First-principles data

We ran r²SCAN+rVV10 on Sc(MeCp)3 adsorbed on α-cristobalite SiO2(101) with 4.9 single silanols per nm² (0.61 intact molecules per nm²) (remark: partly dissociated, with a bond stretched by over 18%) and found that its shortest bond from adsorbate Sc to surface O is 2.38 Å, its largest change in Sc-C bond length on adsorption is 1.218 Å and its largest change in C-C bond length on adsorption is 0.012 Å.